Simulation summary

## clean Al-adatom AlN(0001)-(2×2) surface, reaction C3H8(g) → CH(CH3)2* + H* (dissociative adsorption; CH(CH3)2 goes to the Al rest atom and H to the Al adatom) at an adatom and the nearest rest atom (bare Al and bare Al), 1.00 nm² cell
r2SCAN+rVV10 results
R(C-Al) in the transition-state geometry, new bond: 2.21 Å
R(H-Al) in the transition-state geometry, new bond: 2.00 Å
d(C–H) at the TS (bond cleaved): 1.56 Å
lower bound on the magnitude of the imaginary frequency at the transition state: 1084 cm^-1

## α-AlF3(01-12) at its fivefold site, ligand transfer F* + Si(CH3)4 → CH3* + SiF(CH3)3, which hands CH3 to a top Al atom (originally bonded to 5 F), 1.92 nm² cell
r2SCAN+rVV10 results
interatomic C-Al distance in the activated complex (bond made by the reaction): 2.00 Å
interatomic Si-F distance in the activated complex (bond made by the reaction): 2.01 Å
r(Si-C) at the TS, bond broken: 2.66 Å
r(F-Al) at the TS, bond broken: 1.75 Å
ν_imag of the transition state (lower bound): 125 cm^-1